scalar-relativistic r²SCAN run on neutral Tc atom interacting with a neutral Lu atom in vacuum, lowest electronic state found finished: highest occupied orbital energy (1.4 Å apart) = -3.64 eV, highest occupied orbital energy (1.5 Å apart) = -3.26 eV, highest occupied orbital energy (1.6 Å apart) = -2.96 eV, highest occupied orbital energy (1.8 Å apart) = -3.79 eV, highest occupied orbital energy (2 Å apart) = -3.58 eV
DFT-HSE06 run on Σ = 3 (11-1)/(-1-15) asymmetrical tilt boundary about [1-10] in germanium with the diamond cubic structure (remark: not checked against measurements; may not be converged; may depend on the cell's size) finished: work of separation = 1.86 J/m²
TASK run on V_O–N complex (2 N in place of 2 O next to the vacancy) near the a-SiO2/a-InGaZnO4 interface in model 2, 1.3 Å into the amorphous InGaZnO4 from interface 2 (remark: one site in one model; the glass itself may hold the carrier; the same calculation in HSE06 missed its lab check) finished: transition level above valence band of amorphous InGaZnO4 (+2/0) = 0.49 eV
transition-state theory on optB88-vdW//r²SCAN+rVV10 run on methylated amorphous SiO2 (a model of SiOCH), with 2.8 Si-CH3 and 1.4 OH per nm², carrying the product of O-H* + RuCpEt(CO)2 → O-RuEt(CO)2* + CpH, reaction RuEt(CO)2* + H2 → RuH(CO)2* + C2H6, 1.45 nm² cell, gas at 10 Pa (remark: not checked against measurements; one patch of a glass that a learned potential made; the adsorbed molecule has a nearly broken bond; the slab may have a lower form) finished: log10 of the net rate per site in s⁻¹, ignoring competing reactions (150 °C) = -0.2, log10 of the net rate per site in s⁻¹, ignoring competing reactions (250 °C) = 0.2, log10 of the net rate per site in s⁻¹, ignoring competing reactions (350 °C) = 0.4, log10 of the net rate per site in s⁻¹, ignoring competing reactions (450 °C) = 0.6
r²SCAN+rVV10 run on a single Ru adatom on Ta(110) with Ga in a quarter of its top layer (remark: not checked against measurements; the added element's arrangement is assumed) finished: hopping diffusion barrier in the easiest direction = 1.258 eV, barrier for exchange with a surface atom = 0.931 eV
PBE0-D3(BJ)/SMD//B3LYP-D4 run on OH⁻-mediated Si–N bond breaking in the Si(NH2)2(OH)-N(SiH3)2 cluster model of silicon nitride in water, 3 further explicit waters, etchant at 1 mol/L, associative path (remark: this method missed its lab check) finished: Gibbs energy of the reactant complex relative to the separated reactants (25 °C) = -10.3 kJ/mol, Gibbs energy of the first transition state relative to the separated reactants (Si-O forms, 25 °C) = 54.4 kJ/mol, Gibbs energy of the intermediate relative to the separated reactants (adduct, 25 °C) = 26.8 kJ/mol, Gibbs energy of the second transition state relative to the separated reactants (Si-N breaks, 25 °C) = 50.0 kJ/mol, Gibbs energy of the product complex relative to the separated reactants (25 °C) = -23.7 kJ/mol
HSE06-D3(BJ)//r²SCAN+rVV10 run on H-covered Si0.75Ge0.25(001)-2×1, strained to the lattice of Si (−1.0%), reaction H* + H* → H2(g) (recombinative desorption) at the two atoms of one dimer (Si-H and Si-H), 2.36 nm² cell (remark: not checked against measurements; one random arrangement of the alloy) finished: reaction energy (to the separated products) = 2.16 eV, reaction energy (to the adsorbed products, before desorption) = 2.08 eV, desorption energy of the gaseous product = 0.08 eV
DFT-PBEsol run on Ru6 cluster on Cu(111), unreacted with the surface (remark: the same calculation in r2SCAN+rVV10 missed its lab check; its magnetic state differs between methods) finished: energy of the heaped or upright form less the flat-lying form = 1.11 eV
r²SCAN+rVV10//rev-vdW-DF2 run on Al(C2H5)Br* → Al(C2H5)* + Br* on Al/Sc-terminated Al3Sc(111) (remark: this method puts whole depositions too far uphill) finished: reaction energy (each species adsorbed separately) = -0.10 eV
DFT-HSE06 run on In3AlAs4 (P-43m, No. 215), Cr_Al center, an ordered alloy (remark: this method missed its lab check on levels) finished: emission width at 300 K (hole capture at charge -1) = 0.21 eV
r²SCAN with semicore states run on amorphous InGaZnO_x (In/Ga/Zn molar ratio 2/2/1), O atom (bonded to 3 Ga at 1.85 to 2.04 Å), defect-free, quenched sample 6 (remark: such values missed their lab check; a learned potential made the glass; the sign means little, as η is near 1) finished: quadrupole coupling C_Q of ¹⁷O = 5.16 MHz
PBE0-D3(BJ)//ωB97X-D3(BJ) run on gas-phase dissociative electron attachment e⁻ + c-C4H2F6 → C4HF6 (SMILES FC1(F)[CH]C(F)(F)C1(F)F) + H⁻, parent molecule: 1,1,2,2,3,3-hexafluorocyclobutane (remark: not checked against measurements) finished: thermochemical threshold energy at 0 K = 3.67 eV
PBE0-D3(BJ)//ωB97X-D3(BJ) run on I⁻ formation from gaseous AlFI by electron-induced ion-pair dissociation, leaving AlF⁺ (remark: not checked against measurements) finished: thermochemical threshold energy at 0 K = 8.26 eV
rev-vdW-DF2 run on SiH3SiH adsorbed on RhSi(011) (MnP type, b < a < c setting) with Si termination (remark: some starts fell apart, so it may be short-lived) finished: net Bader charge on the adsorbate = 0.41 e, work function change on adsorption (one adsorbate per 1.58 nm²) = -0.03 eV, highest harmonic wavenumber of the adsorbate = 2093 cm-1
DFT (LDA) run on polar orthorhombic (Pca21) HfO2 with Al on 6.25% of the cation sites and Nb on 6.25% of the cation sites, (001) film at -2% biaxial strain, one quasi-random Hf28Al2Nb2O64 cell, single domain, axis 1 the long one and 3 along the polarization as counted from fluorite (remark: not checked against measurements) finished: elastic constant C44 = 95 GPa, elastic constant C55 = 99 GPa, elastic constant C66 = 126 GPa
ωB97M-V//PBE0-D3(BJ) run on gas-phase reaction BiH3 + H2O → BiH2(OH) + H2 (remark: not checked against measurements; the barrier from the reactants' complex may be much higher) finished: activation enthalpy at 298 K (one step, from separated reactants) = 156.5 kJ/mol, Gibbs energy of activation at 298 K and 1 bar (one step, from separated reactants) = 195 kJ/mol, Gibbs energy of activation at 500 K and 1 bar (one step, from separated reactants) = 222 kJ/mol, Gibbs energy of activation at 700 K and 1 bar (one step, from separated reactants) = 247 kJ/mol
transition-state theory on r²SCAN+rVV10 run on clean (110) surface of molybdenum, reaction MoCl5 → MoCl4* + Cl* at a full inhibitor layer of HCOOH (bound by HCOOH → CHO2* + ½ H2; 7.2 per nm²), less one molecule per cell,, 1.54 nm² cell, gas at 10 Pa (remark: not checked against measurements; from a constrained structure, not a true saddle; the inhibitors move aside, over an unknown barrier; with estimated vibrations) finished: log10 of the prefactor of the reaction from the adsorbed state in s⁻¹ (400 °C) = 13.2, log10 of the rate constant of the reaction from the adsorbed state in s⁻¹ (400 °C) = 5.3
B2GP-PLYP-D3(BJ)//ωB97X-D3(BJ) run on gas-phase ion-pair formation e⁻ + InMe(OH)2 → In(OH)2⁻ + CH3⁺ + e⁻ (remark: not checked against measurements) finished: thermochemical threshold energy at 0 K = 9.95 eV
ωB97M-V/C-PCM//B3LYP-D4 run on the aqueous cleavage of the Sc-N bond of Sc(OH)2(H2O)-NHSc(OH)2(H2O) (a cluster model of ScN) by water, 3 further explicit waters, in pure water, hydrolysis (remark: this method missed its lab check; the change with temperature is unreliable; the metal has fewer neighbors than in many solids, so may react far more easily than its film; the metal may hold too few waters; ωB97M-V's barriers on metals are below measured ones; forms with a further bridge, which can be much lower, were left out) finished: log10 of the Eyring rate per bond in s⁻¹ (80 °C, in pure water) = 3.8, log10 of the Eyring rate per bond in s⁻¹ (160 °C, in pure water) = 5.1
scalar-relativistic CCSD(T) run on neutral Ne atom interacting with a neutral Bi atom in vacuum, lowest electronic state found, head-on collision, by centre-of-mass energy (remark: not checked against measurements; lacks spin-orbit coupling, which matters here) finished: distance of closest approach (at 1 eV) = 2.357 Å, distance of closest approach (at 3 eV) = 1.990 Å, distance of closest approach (at 10 eV) = 1.580 Å, distance of closest approach (at 30 eV) = 1.301 Å, distance of closest approach (at 100 eV) = 1.026 Å
DFT (LDA) run on rutile-type TiO2–SnO2 superlattice with (110) interfaces, 3 and 1 cation planes in turn, stress-free, space group P1, the ideal rutile cell's axes a ≤ b, single domain at 0 K and fixed strain (remark: the same calculation in r2SCAN+rVV10 missed its lab check; the rutile cell can't hold a distortion that may lower it; the cell is polar, so this may be a frozen ferroelectric's response; undoped rutile TiO2 comes out much too soft) finished: lowest principal static permittivity = 45.2, middle principal static permittivity = 53.0, highest principal static permittivity = 560
RPBE//rev-vdW-DF2 run on the reaction Al(CH3)3Cl* + Rh(CO)2* → Al(CH3)2Cl* + Rh(CH3)(CO)2* on Rh(211) (remark: this method puts whole depositions too far uphill; a pose with a barely broken bond is lower) finished: reaction energy (each species adsorbed separately) = -1.27 eV
r²SCAN on HSE06 geometries run on β-Si3N4, Y_Si center, charge 0, spin 1/2, about Cs symmetry, nucleus: Si with 4 N at 1.70 to 1.73 Å, 1.73 Å from the atom with the most spin (remark: the isotropic part lacks core polarization) finished: isotropic ²⁹Si hyperfine coupling a = 22.6 MHz, axial ²⁹Si hyperfine coupling b (A∥ = a + 2b) = 0.39 MHz
ωB97M-V/SMD//B3LYP-D4 run on reaction producing In(OH)2(NH2)(H2O) plus InFCl(OH)(H2O) from In(OH)2(NHInF(OH)(H2O))(H2O) and HCl in aqueous medium, undissociated molecules at 1 mol/L in pure water, no explicit solvent (remark: checked against only a few measurements) finished: Gibbs energy of reaction at 25 °C = -78.8 kJ/mol, electronic energy of reaction = -68.7 kJ/mol
transition-state theory on optB88-vdW//r²SCAN+rVV10 run on OH-terminated amorphous Al2O3 (7.2 OH nm⁻²), reaction Mo(cht)(CO)3 → Mo(cht)(CO)2* + CO (Mo(cht)(CO)3 = tricarbonyl(cycloheptatriene)molybdenum) at a full inhibitor layer of butylphosphonic acid (bound by BuPO3H2 + OH* → PC4H10O3* + H2O; 5.4 per nm²), 1.11 nm² cell, gas at 10 Pa (remark: not checked against measurements; from a constrained structure, not a true saddle; one patch of a glass that a learned potential made; the final products' energy is unknown; the reference layer relaxed to a lower form; the slab has a lower form; with estimated vibrations) finished: log10 of the net rate per site in s⁻¹, ignoring competing reactions (150 °C) = -158.6, log10 of the net rate per site in s⁻¹, ignoring competing reactions (250 °C) = -128.7, log10 of the net rate per site in s⁻¹, ignoring competing reactions (350 °C) = -108.4
r²SCAN ΔSCF run on InGaZnO4 in the amorphous phase, hydroxyl's O at interstitial H (charge +1) (remark: a learned potential made the glass; some sites aren't minima in HSE06; some sites include a lasting rearrangement of the glass) finished: scatter (1σ) of the core-level O 1s binding-energy shift (over 61 sites) = 0.40 eV
PBE0-D3(BJ) run on gas-phase reaction WCl3(OiPr)3 → WCl3(OiPr)2 + OiPr (remark: not checked against measurements) finished: bond dissociation enthalpy at 298 K = 287.7 kJ/mol, reaction entropy at 298 K and 1 bar = 207 J/(mol K)
DFT-r2SCAN run on Si substituting for Mo at the coincidence interface of tetragonal MoSi2(110) with N-terminated WC-type TaN(0001), most stable site, one antisite atom per 0.71 nm², matched at 4:9 surface cells, rotated by 0.1°, TaN strained by 2.8% and 2.5% (remark: an idealized interface, with no sites tried inside the TaN) finished: shortest Si-N distance from the antisite atom = 1.77 Å, shortest Si-Mo distance from the antisite atom = 2.45 Å, Bader charge of the Si antisite atom = 1.64 e, Voronoi volume of the Si antisite atom = 12.8 Å³
r²SCAN + harmonic transition-state theory run on a regular O atom near the interface of amorphous Al2O3 on bixbyite In2O3(001), 1.9 Å into the amorphous Al2O3 from interface 1, total charge +1, reaction: O-H → H on another O, sought towards the channel's middle (remark: one path at one site in one model; the products have a lower arrangement; only H's modes are counted; no tunnelling; not checked against measurements) finished: kinetic isotope effect on the reverse rate, hydrogen over deuterium (at 125 °C) = 3.4, kinetic isotope effect on the reverse rate, hydrogen over deuterium (at 400 °C) = 2.2
r²SCAN+rVV10//rev-vdW-DF2 run on CHCHCHCC* → CHCHCH* + C2* on Si-terminated CoSi2(111) (remark: the same calculation in rev-vdW-DF2 missed its lab check) finished: activation barrier from the adsorbed reactant = 1.24 eV
DFT-HSE06 run on SiO2 on Si(001) under 1.5% biaxial tension, O atom (bonded to 1 Si at 1.53 Å; 0.0 Å from the defect's centre; 5.5 Å into the amorphous SiO2 from the interface) at an O dangling bond (backed by one Si) (charge -1; 5.5 Å into the amorphous SiO2 from the interface) in a stack (remark: one small model of the interface) finished: intrinsic-atomic-orbital (IAO) charge of O (ground state) = -1.06 e
RPBE//rev-vdW-DF2 run on reaction Ru(Me-amd)* → Ru(CH3NC(CH2)NCH3)* + H* on Ru(10-11), Me-amd: N,N'-dimethylacetamidinate (remark: this method puts whole depositions too far uphill) finished: reaction energy (each species adsorbed separately) = -0.34 eV